Simulation summary

formula & symmetry & system & method & result \\
\hline
Nb3TiC2Ge2 & P3m1 & - & vdW-DF2 & cell volume per atom 15.2 Å³ per atom \\
TiZrSSe3 & P3m1 & on the lattice of TiMoSSe3 & PBEsol & calculated electronic band gap 0.00 eV \\
NiPtBi2 & P-3m1 & - & LDA & cell volume per atom 20.4 Å³ per atom \\
Ba2STe & R3m & - & MS2 & calculated minimum direct band gap 2.196 eV \\